Simulation summary

With HSE06, we obtain for the point defect Cᵢ in a-Zr₁₈.₁₈Al₁₈.₁₈O₆₃.₆₄ (mean over sites) (remark: this method failed its lab check; a learned potential made the glass) a (+1/-2) thermodynamic transition level above the valence band edge of 3.52 eV, a (+1/-2) thermodynamic transition level below the conduction band edge of 1.75 eV, a (+2/-4) thermodynamic transition level above the valence band edge of 3.76 eV and a (+2/-4) thermodynamic transition level below the conduction band edge of 1.52 eV. Calculations on a-Ti₃₃.₃₃O₆₆.₆₇ with r2SCAN+rVV10 (remark: a learned potential made the glass) yield a harmonic specific heat at 100 K of 0.236 J g⁻¹ K⁻¹, a harmonic specific heat at 150 K of 0.391 J g⁻¹ K⁻¹, a harmonic specific heat at 200 K of 0.516 J g⁻¹ K⁻¹, a harmonic specific heat at 250 K of 0.611 J g⁻¹ K⁻¹, a harmonic specific heat at 300 K of 0.680 J g⁻¹ K⁻¹ and a harmonic specific heat at 400 K of 0.770 J g⁻¹ K⁻¹.